Crystal, Case, Method, Remark, "top of the occupied states relative to that of the polar orthorhombic Pca2_1 film, anion-aligned [eV]", "Conduction band edge relative to that of the polar Pca21 film, with levels aligned at the anions [eV]"
tetragonal (P42/nmc) HfO2, "clamped to the polar phase's (111) plane at 0% biaxial strain, in its own lowest orientation", HSE06 on r2SCAN+rVV10 geometries, not checked against measurements, -0.16, 0.05
"antipolar orthorhombic (Pbca) ZrO2 doped with 6.25 cat.% Sc, charge-compensated by oxygen vacancies on 1.56% of the O sites", "clamped to the polar phase's (001) plane at -2% biaxial strain, in its own lowest orientation, one quasi-random Zr30Sc2O63 cell", HSE06 on r2SCAN+rVV10 geometries, not checked against measurements, -0.17, -0.08
monoclinic P21/c ZrO2 with 3.12% cation-site Mg doping and 1.56% of O sites vacant for charge compensation, "clamped to the polar phase's (111) plane at +2% biaxial strain, in its own lowest orientation, one quasi-random Zr31MgO63 cell", HSE06 on r2SCAN+rVV10 geometries, not checked against measurements, -0.18, -0.17
tetragonal P42/nmc ZrO2 with Ba substituting 3.12% of the cation sites and charge-compensating vacancies on 1.56% of the O sites, "clamped to the polar phase's (001) plane at +1% biaxial strain, in its own lowest orientation, one quasi-random Zr31BaO63 cell", HSE06 on r2SCAN+rVV10 geometries, "not checked against measurements; the tetragonal cell is distorted, and is tetragonal only on average", -0.05, 0.28
"antipolar orthorhombic (Pbca) HfO2 doped with 3.12 cat.% Sr, charge-compensated by oxygen vacancies on 1.56% of the O sites", "clamped to the polar phase's (111) plane at -1% biaxial strain, in its own lowest orientation, one quasi-random Hf31SrO63 cell", HSE06 on r2SCAN+rVV10 geometries, not checked against measurements, -0.09, 0.39
monoclinic P21/c Hf0.5Zr0.5O2 with 6.25% cation-site Y doping and 1.56% of O sites vacant for charge compensation, "clamped to the polar phase's (001) plane at +3% biaxial strain, in its own lowest orientation, one quasi-random Hf15Zr15Y2O63 cell", HSE06 on r2SCAN+rVV10 geometries, not checked against measurements, 0.05, 0.43
"cerium-doped tetragonal-phase Hf0.5Zr0.5O2 (P42/nmc), doping level 6.25% of cation sites", "clamped to the polar phase's (001) plane at 0% biaxial strain, in its own lowest orientation, one quasi-random Hf15Zr15Ce2O64 cell", HSE06 on r2SCAN+rVV10 geometries, not checked against measurements, -0.19, 0.06
Mg-doped orthorhombic Pbcn HfO2 with 3.12% of cation sites doped and charge-compensating O vacancies on 1.56% of O sites, "clamped to the polar phase's (111) plane at +3% biaxial strain, in its own lowest orientation, one quasi-random Hf31MgO63 cell", HSE06 on r2SCAN+rVV10 geometries, not checked against measurements, -0.23, 0.02
"HfO2:Ba (Pca2₁, 3.12% cation-site substitution, 1.56% of O sites vacant for charge balance)", "clamped to the polar phase's (001) plane at +2% biaxial strain, in its own lowest orientation, one quasi-random Hf31BaO63 cell", HSE06 on r2SCAN+rVV10 geometries, not checked against measurements, -0.09, 0.14
polar orthorhombic (Pca21) HfO2 with Ti on 6.25% of the cation sites, "clamped to the polar phase's (111) plane at +2% biaxial strain, in its own lowest orientation, one quasi-random Hf30Ti2O64 cell", HSE06 on r2SCAN+rVV10 geometries, not checked against measurements, 0.00, 0.00
antipolar orthorhombic (Pbca) ZrO2 with Ge on 6.25% of the cation sites, "clamped to the polar phase's (001) plane at -3% biaxial strain, in its own lowest orientation, one quasi-random Zr30Ge2O64 cell", HSE06 on r2SCAN+rVV10 geometries, not checked against measurements, 0.09, -0.33
"monoclinic HfO2, space group P21/c, with Ce substituted on 6.25% of the cation sublattice", "clamped to the polar phase's (001) plane at -3% biaxial strain, in its own lowest orientation, one quasi-random Hf30Ce2O64 cell", HSE06 on r2SCAN+rVV10 geometries, not checked against measurements, -0.10, 0.07
antipolar orthorhombic (Pbca) Hf0.5Zr0.5O2 with Ti on 6.25% of the cation sites, "clamped to the polar phase's (111) plane at -1% biaxial strain, in its own lowest orientation, one quasi-random Hf15Zr15Ti2O64 cell", HSE06 on r2SCAN+rVV10 geometries, not checked against measurements, -0.12, -0.13
polar orthorhombic (Pca21) ZrO2 with Ti on 6.25% of the cation sites, "clamped to the polar phase's (001) plane at -2% biaxial strain, in its own lowest orientation, one quasi-random Zr30Ti2O64 cell", HSE06 on r2SCAN+rVV10 geometries, not checked against measurements, -0.04, -0.07
"antipolar orthorhombic (Pbca) Hf0.5Zr0.5O2 doped with 3.12 cat.% Mg, charge-compensated by oxygen vacancies on 1.56% of the O sites", "clamped to the polar phase's (111) plane at -2% biaxial strain, in its own lowest orientation, one quasi-random Zr16Hf15MgO63 cell", HSE06 on r2SCAN+rVV10 geometries, not checked against measurements, -0.12, 0.09
"monoclinic ZrO2, space group P21/c, with Si substituted on 6.25% of the cation sublattice", "clamped to the polar phase's (111) plane at -2% biaxial strain, in its own lowest orientation, one quasi-random Zr30Si2O64 cell", HSE06 on r2SCAN+rVV10 geometries, not checked against measurements; the polar phase is strongly distorted; the monoclinic phase is strongly distorted, -0.17, 0.05
tetragonal P42/nmc HfO2 with Al substituting 6.25% of the cation sites and charge-compensating vacancies on 1.56% of the O sites, "clamped to the polar phase's (001) plane at -3% biaxial strain, in its own lowest orientation, one quasi-random Hf30Al2O63 cell", HSE06 on r2SCAN+rVV10 geometries, "not checked against measurements; the tetragonal cell is distorted, and is tetragonal only on average", -0.18, 0.11